DFT results

- W2Ru2CN [Imm2], on the lattice of Ti2Ru2CN: DFT-HSE06 near-Fermi-level density of states (DOS, window half-width ≈ 0.2 eV) 0.414 states/eV per atom
- CdO [Fm-3m], on the lattice of CaO: DFT-PBEsol near-Fermi-level density of states (DOS, window half-width ≈ 0.2 eV) 0.274 states/eV per atom, average vF 2.282 10⁵ m/s
- Zn2Ag3Ta [P4/mmm]: DFT-HSE06 near-Fermi-level density of states (DOS, window half-width ≈ 0.2 eV) 0.344 states/eV per atom
- Ga2Ag2Ba [I4/mmm]: DFT-r2SCAN near-Fermi-level density of states (DOS, window half-width ≈ 0.2 eV) 0.503 states/eV per atom
- TaTi3 [Cmcm]: DFT-r2SCAN near-Fermi-level density of states (DOS, window half-width ≈ 0.2 eV) 1.055 states/eV per atom
- V2TiC2 [R-3m]: vdW-DF-cx near-Fermi-level density of states (DOS, window half-width ≈ 0.2 eV) 0.356 states/eV per atom
- In2Cu3Ge [P6/mmm]: DFT (LDA) near-Fermi-level density of states (DOS, window half-width ≈ 0.2 eV) 0.366 states/eV per atom
- NbNiPt [C2/c]: HSEsol near-Fermi-level density of states (DOS, window half-width ≈ 0.2 eV) 0.503 states/eV per atom
- ordered Ge0.25Si0.75 [R-3], +1% biaxial strain parallel to (0001): HSE12s near-Fermi-level density of states (DOS, window half-width ≈ 0.2 eV) 0.038 states/eV per atom
- NiSbSe [Pmn21], with the lattice vectors of CuSbSe: DFT-r2SCAN near-Fermi-level density of states (DOS, window half-width ≈ 0.2 eV) 0.626 states/eV per atom, free-carrier plasma energy averaged over all directions 3.900 eV, (ρλ)_avg over directions 14.55 10⁻¹⁶ Ω m²
- NbV4B4 [I4/m]: WC near-Fermi-level density of states (DOS, window half-width ≈ 0.2 eV) 0.517 states/eV per atom
- Y2BiO2 [I4/mmm], -1.2% biaxial strain in the (100) plane: DFT-HSE06 near-Fermi-level density of states (DOS, window half-width ≈ 0.2 eV) 0.101 states/eV per atom, ΔE vs. the undeformed cell 1.455 meV atom⁻¹, mean in-plane stress (negative in compression) -1.429 GPa